DFT results

When Lu₂MgO₄ in Cmcm is calculated with hybrid DFT (HSE06), the calculated minimum direct band gap is 5.25 eV.
When MgTi2O5 (Cmcm) is measured, the band gap is 3.6 eV (298 K). When pseudobrookite MgTi₂O₅ is calculated with r2SCAN+rVV10, the calculated minimum direct band gap is 3.31 eV.
As measured, CdSiP2 (I-42d) has a smallest direct gap of 2.71 eV (chalcopyrite, 90 K, thermoreflectance) and a band gap of 2.25 eV. When CdSiP₂ chalcopyrite is calculated with hybrid DFT (HSE06), the calculated minimum direct band gap is 1.98 eV and the calculated fundamental gap including spin–orbit effects is 1.98 eV.
We ran DFT (r2SCAN) on BaZr(BO₃)₂ in R3̄c and found that its calculated minimum direct band gap is 4.86 eV.
We ran hybrid DFT (HSE06) on Tl₂SrSe₂ in R3̄m and found that its calculated minimum direct band gap is 1.83 eV.
When BaAs₂O₆ in C2/c is calculated with hybrid DFT (HSE06), the calculated minimum direct band gap is 5.00 eV and the calculated fundamental gap including spin–orbit effects is 5.00 eV.
We ran hybrid DFT (HSE06) on CdAlSbTe in Pmn2₁ and found that its calculated minimum direct band gap is 1.75 eV, its calculated fundamental gap including spin–orbit effects is 1.52 eV, its crystal density is 5.04 g/cm3 and its energy above the convex hull of competing phases is 11 meV per atom.
Measurements on PbS (Fm-3m) find a smallest direct gap of 0.41 eV (rocksalt, 300 K). We ran hybrid DFT (HSE06) on galena (PbS) in Fm-3m and found that its calculated minimum direct band gap is 0.87 eV.
When Sr8Bi5I in I-4 is calculated with hybrid DFT (HSE06), the calculated minimum direct band gap is 1.15 eV.
When Na4PbO4 in P-1 is calculated with hybrid DFT (HSE06), the calculated minimum direct band gap is 2.82 eV and the calculated fundamental gap including spin–orbit effects is 2.82 eV.
When CdZn2S3 in Cmc21 is calculated with r2SCANh, the calculated minimum direct band gap is 2.92 eV, the calculated fundamental gap including spin–orbit effects is 2.90 eV, the crystal density is 4.41 g/cm3 and the energy above the convex hull of competing phases is 5 meV per atom.
When In₂AlN₃ in Cmc2₁ is calculated with hybrid DFT (HSE06), the calculated minimum direct band gap is 2.10 eV.